- near-interface Ga_Si in a-SiO2/a-InGaZnO4 (model 2), 1.6 Å into the amorphous SiO2 from interface 1, at a site bonded to 4 O, Fermi level at the VBM of amorphous InGaZnO4, against α-Ga and Si: HISS (remark: one site in one model; a hybrid's energy for a metal is a doubtful reference; not checked against measurements) defect formation energy E_f for q = -1 6.82 eV
- amorphous Ga-Zn oxide (Ga:Zn = 2:1), H atom (neighbours Ga at 1.60 Å (which has 4 O), Zn at 1.79 Å (3 O); nearest O at 2.38 and 2.43 Å) at an O vacancy holding two H (charge 0; as two H on metals; the missing O was bonded to 2 Ga and 2 Zn; nearest metals Zn at 1.7 Å, Ga at 2.0 Å, Ga at 2.2 Å, Zn at 2.4 Å and Zn at 3.5 Å): HSE06 on r2SCAN geometries (remark: such values missed their lab check, which had only other elements; a learned potential made the glass) ²H C_Q 0.093 MHz, quadrupole asymmetry parameter η 0.04
- a-GeSe2, one CH4 molecule, transition state with closest guest–host pair H···Se at 2.52 Å, in one cell's bottleneck centred 1.84 Å from the nearest atom of the glass without the guest: r2SCAN+rVV10 (remark: a learned potential made the glass; the gas only turns or shifts at the saddle; the barrier is only a lower bound for its path; a lower path may be missing) net Bader charge on the molecule -0.05 e, length of the molecule's longest bond 1.091 Å, displacement of the most displaced atom of the amorphous host 1.62 Å, glass deformation energy E_def 0.68 eV
- h-BN [P63/mmc], B on N's site next to Mg on B's site, at the measured lattice, charge 0, spin 1/2, about C1 symmetry, nucleus: N with 3 B at 1.41 to 1.46 Å, 2.67 Å from the atom with the most spin: HSE06 isotropic hyperfine parameter A_iso of ¹⁴N 0.89 MHz, ¹⁴N anisotropic hyperfine constant b (A∥ = a + 2b) 1.63 MHz, quadrupolar coupling constant CQ for nitrogen-14 0.53 MHz, η 0.71, spin density integrated over the atom's Voronoi cell 0.029 electrons, PAW-sphere s spin population of the atom 0.001 electrons
- baddeleyite-type hafnium(IV) oxide, Lu on the Hf site complexed with C on the O site, lowest-energy configuration for each charge state: HSE06 (remark: the supercell may bias an open shell's anisotropy; not checked against measurements) algebraically smallest eigenvalue of Pij, the elastic dipole tensor, in the +2 charge state with EF at the valence-band edge (positive if the crystal expands) -1.9 eV, middle of the three eigenvalues of the elastic dipole P, charge state q = +2, Fermi level pinned at the VBM, P > 0 for expansion 8.4 eV, largest elastic dipole eigenvalue at charge +2, Fermi energy at the valence-band maximum (positive if the lattice expands) 10.6 eV
- monoclinic zirconium(IV) oxide [P21/c, no. 14], F on the O site complexed with C on the O site, S = 1/2 center of charge 0 and roughly C1 symmetry, on one O site coordinated by 4 Zr at 2.21 Å on average and another by 3 Zr at 2.09 Å on average: r2SCAN on HSE06 geometries (remark: this charge is never the stable one) summed spin population Σρ(C) 0.67 electrons, summed spin population Σρ(F) 0.00 electrons, summed spin population Σρ(O) 0.19 electrons, summed spin population Σρ(Zr) 0.14 electrons
- near-interfacial V_O in an amorphous HfO2/In2O3 bilayer, both layers amorphous, distance to interface 1 = 1.0 Å, in a-HfO2, nearest neighbors 3 × Hf, 1 × In: HSE06 (remark: one site in one model; shallow levels aren't counted; a lower structure may be missing) stable charge q between the valence and conduction band edges of a-In2O3 2 e
- O_i in amorphous InGaZnO4 generated with a cooling rate of 270 K/ps, at a site where it rests at charge 0 as a peroxide ion, with O bonded to Zn at 2.01 Å, Zn at 2.05 Å, In at 2.34 Å, and O bonded to Zn at 2.06 Å, Ga at 2.14 Å: HISS (remark: a learned potential made the glass; not checked against measurements, and a related check on crystals missed; one site in one model; includes a lasting rearrangement of the glass) transition level ε(0/2-) measured down from the CBM 1.45 eV, transition level ε(0/2-) measured from the VBM 1.87 eV
- Ti-doped antipolar orthorhombic Pbca Hf0.5Zr0.5O2 with 12.5% of the cation sites occupied by Ti, epitaxially strained to the (001) plane of the polar phase at 0% biaxial strain, in its own lowest-energy orientation, single Hf14Zr14Ti4O64 SQS: HSE06 on r2SCAN+rVV10 geometries (remark: not checked against measurements) total energy relative to the ferroelectric orthorhombic (Pca2_1) film 3.1 meV per formula unit
- rutile tin(IV) oxide, Co on the Sn site, neutral defect, S = 1/2, concentration 1 × 10²⁰ cm⁻³, directionally averaged: r2SCAN + T-matrix and Boltzmann transport (remark: this method missed its lab check; leaves out scattering by the defect's spin or reorientation) κ_lat at 300 K with boundary scattering (L = 20 nm) 10.6 W m-1 K-1, κ_lat at 300 K with boundary scattering (L = 100 nm) 19.6 W m-1 K-1, κ_lat at 300 K with boundary scattering (L = 1000 nm) 30.9 W m-1 K-1
- Pt solute atom at the Σ3 (112) symmetric tilt grain boundary about [1-10] in fcc Cu, solute on the roomiest Cu site, 0.63 nm² of boundary per solute atom: r²SCAN (remark: this method missed its lab check) energy change on moving the solute from a substitutional site in bulk Cu to the segregation site -0.14 eV
- clean W(110) surface, C atom (in CF; bonded to F, and to 4 W of the surface) of reacted CF2 (split into CF (on W) and F (on W)), surface coverage 0.88 nm⁻²: RPBE ΔSCF on r2SCAN+rVV10 geometries (remark: its lab check passed, but had no case like this; other products may be lower) C 1s core-level binding energy (CLBE, Fermi-level reference, aligned to one measured peak) 284.59 eV
- gas-phase transition state leading from RhH(CO)3 and Si2H6 to the oxidative-addition product RhH(SiH3)2(CO)3, on the singlet potential energy surface: ωB97X-D3(BJ) length of the breaking Si–Si bond 2.40 Å, Mayer bond order of the scissile Si–Si bond 0.84, shorter forming Rh-Si bond length 2.86 Å, MBO of the shorter forming Rh···Si bond at the TS 0.20, d(Rh-Si), longer forming bond 2.88 Å, Mayer bond index of the longer forming Rh-Si bond 0.19
- solid In(C13H30N3S)(Me)2 (C13H30N3S has SMILES CC(C)(C)N=S(C)(=NC(C)(C)C)[N-]C(C)(C)C), ordered model of a disordered molecular solid, space group P21/c, 8 formula units in the primitive cell, assumed isostructural with the aluminum analog: rev-vdW-DF2 (remark: the real compound may be bridged, and far less volatile) average indium–nitrogen bond length 2.235 Å, average indium–carbon bond length 2.174 Å, intermolecular d_min(N···H) 2.37 Å, shortest H···H contact between neighboring molecules 2.03 Å, intermolecular d_min(C···H) 2.79 Å
- reaction Ni(Me-amd)2(g) + 15/2 O2(g) → Ni(s) + 4 CO2(g) + 4 HCN(g) + 7 H2O(g), Me-amd: N,N'-dimethylacetamidinate: RPBE//rev-vdW-DF2 (remark: this method missed its lab check, putting depositions too far uphill) reaction energy (electronic) -26.63 eV, reaction free energy at 200 °C with each gas at 1 bar -31.37 eV, reaction free energy at 300 °C with each gas at 1 bar -32.30 eV, reaction free energy at 400 °C with each gas at 1 bar -33.23 eV
- the gas-phase protolysis Ta(CH3O)3F2 + CH3OH → Ta(CH3O)4F + HF: ωB97X-D3(BJ) change in entropy from reactants to products at 298 K and 1 bar -24.6 J/(mol K), change in zero-point energy on reaction -6.1 kJ/mol
- aqueous oxidation of the Ge-Ge bond of GeH3-GeH3 (a cluster model of germanium) by H2SO5, one-step oxidation mechanism, with 3 additional explicit waters, etchant as a preformed complex at 1 M: LC-ωPBE-D3(BJ)/SMD//B3LYP-D4 (remark: this method missed its lab check; B3LYP-D4 and ωB97M-V disagree, so the saddle may be misplaced; ωB97M-V's barriers for Ge and SiGe are far above those from measured etch rates) Δ‡G at 25 °C (greatest increase from the reactants or any preceding local minimum) 174.6 kJ/mol, common logarithm of the transition-state theory (TST) rate per bond per second with 1 molar pre-associated etchant at 25 °C -17.8
- outward diffusion of H at the Si-terminated PtSi(011) surface, axes b < a < c, the most weakly bound atom of an adsorbed layer of 10.1 H atoms/nm² (8 per cell), with the others left on the surface, from its most stable site up to 2.37 Å deep to that on the surface: RPBE on rescaled rev-vdW-DF2 geometries (remark: not checked against measurements) overall activation energy (no ZPE) 0.27 eV
- Sc-substituted polar orthorhombic HfO2 with Sc on 6.25% of cation sites and 1.56% of the O sites vacant to compensate it, (111) epitaxial film, biaxial strain of 0%, alloy modelled by one Hf30Sc2O63 SQS, spatially uniform switching by oxygen transit through the metal planes, via Pbcm: r2SCAN+rVV10 cell volume per cation at the saddle point 32.63 Å3, calculated electronic band gap (at the transition state) 3.83 eV
- inward diffusion of O at the Si/Ti-terminated C54-TiSi2(131) surface, axes a < b < c, the most weakly bound atom of an adsorbed layer of 9.5 O atoms/nm² (7 per cell), with the others left on the surface, from its most stable site on the surface to that up to 2.15 Å deep: BEEF-vdW + harmonic transition-state theory on rescaled rev-vdW-DF2 geometries and vibrations (remark: not checked against measurements) log10 k (k in s⁻¹) at 200 °C 2.8, log10 k (k in s⁻¹) at 300 °C 4.6, log10 k (k in s⁻¹) at 400 °C 5.8
- fluorinated wurtzite ZnO(10-10), with 11.9 F per nm², ligand transfer F* + SiFCl3 → Cl* + SiF2Cl2, which hands Cl to a top Zn atom (originally bonded to 4 F and 1 O), 1.34 nm² cell: rev-vdW-DF2//r2SCAN+rVV10 (remark: not checked against measurements; the surface is metastable, as it has a lower form) ΔE_ads before reaction (negative if bound) -0.38 eV, reaction energy at infinite separation of both reactants and products -1.02 eV, reaction energy with products still adsorbed, relative to the separated reactants -1.34 eV, desorption energy of the volatile product 0.32 eV
- CH3NCH2 adsorbed on Al/Ru-terminated RuAl(110): r2SCAN+rVV10//rev-vdW-DF2 (remark: the same calculation in rev-vdW-DF2 missed its lab check; the slab's lower magnetic state isn't used) binding energy to the surface (negative if bound) -2.15 eV, ΔEf (vs. CH4(g), NH3(g), H2(g)) 1.34 eV
- reaction in water in which H2O2, acting with HF, oxidizes the Si–Ge bond of Si(OH)3-GeH3 (a molecular model of SiGe), stepwise oxidation by 1 molar preassociated etchant with 3 added explicit waters: r2SCAN-D4/SMD//B3LYP-D4 (remark: this method missed its lab check; the change with temperature is unreliable; ωB97M-V's barriers for Ge and SiGe are far above those from measured etch rates) common logarithm of the transition-state theory (TST) rate per bond per second with 1 molar pre-associated etchant at 80 °C 3.2
- clean Ir(111) surface, W atom (bonded to 6 Cl, and to Ir of the surface) of intact adsorbed WCl6, surface coverage 0.98 nm⁻²: PBEsol ΔSCF on r2SCAN+rVV10 geometries (remark: not checked against measurements; at best metastable, as a reacted form is lower; less sure for a transition metal in a compound) EB(W 4f7/2) + Φ(adsorbate-free surface) − EB(W 4f7/2 of W bonded to 6 Cl in gas-phase WCl6) -4.01 eV